Simulation summary

Ti7Ge2N10 in P-3m1 / DFT-r2SCAN / computed band gap: 0.00 eV
NaGeTe2 in P2/c / DFT-HSE06 / computed band gap: 1.51 eV